Simulation summary

DFT-HSE06 gives a defect pair of a C atom occupying a Si lattice site and a N atom occupying an O lattice site (CSi–NO) in α-quartz SiO2 in P3221, no. 154 (charge 0, spin 1/2, about C1 symmetry, nucleus: N with 1 C at 1.43 Å and 1 Si at 1.74 Å, part of the defect and with the most spin) a ¹⁴N A-tensor eigenvalue of smallest magnitude of -9.43 MHz, an intermediate-magnitude principal value of the ¹⁴N hyperfine tensor of -10.1 MHz, an A(¹⁴N) principal value (largest in magnitude) of 115 MHz and a core-polarization contribution to the ¹⁴N isotropic hyperfine coupling constant of -40.8 MHz.
DFT-r2SCAN gives cubic Rh in Fm-3m, no. 225 (uniaxial tension along [100] superimposed on a constant hydrostatic pressure of 8 GPa, other stress components relaxed, stress and strain relative to the hydrostatic state) (remark: run without spin, though a magnetic state lies lower at the highest stress) a lowest normal-mode frequency of a small supercell at tensile strain ε = 10% (centre-of-mass translations omitted, negative for an unstable mode) of 1.91 THz.
DFT-PBEsol predicts that a Hf atom occupying a Ge lattice site (HfGe) in rutile GeO2 (neutral charge state) has a Hf self-force constant along the softest principal axis of 18.1 eV/Å², a middle eigenvalue of the on-site force-constant matrix of Hf of 27.1 eV/Å² and a Hf self-force constant along the stiffest principal axis of 36.4 eV/Å².
DD-r2SCAN gives a Rh atom occupying a Hf lattice site (RhHf) in m-HfO2 (spin-polarized, total moment 1 μB at charge state -2 and 0 μB at charge state -3, not the lowest-energy structure but a metastable one at charge state -3) (remark: a lower electronic state was found; one vibration describes it poorly; the host also self-traps holes; such barriers missed their lab check, and real ones can be far lower) a Marcus barrier for valence-band hole capture by the -3 charge state of 1.45 eV.